According to r²SCAN on rescaled PBEsol geometries, cleavage through a sheet of interstitial C in the (0001) plane of Co (space group P63/mmc) (4.78 C per nm² or 1 per 4 primitive cells of the plane, neutral cell, cut between atomic planes 1.98 Å apart) (remark: not checked against measurements) has a change in the rigid work of separation per C atom (from the pure crystal's) of 0.39 eV, a peak traction (in rigid separation, estimated at PBEsol's peak opening) of 37.5 GPa and a relative change in the peak traction (from the pure crystal's, estimated at PBEsol's peak opening) of 8.1 %.